DFT results

[r2SCAN on r2SCAN+rVV10 geometries] clean (111) surface of iridium, surface Ir atom (bonded to 9 Ir, and to C of the adsorbate; 0.2 Å above the adsorbate-free surface's top heavy atom) beside reacted COS (split into CO (on Ir) and S (on Ir)), coverage 0.98 per nm² (remark: other products may be lower): Bader charge of Ir (ground state) = 0.10 e, Bader charge of Ir (with the core hole, counting its charge) = -0.06 e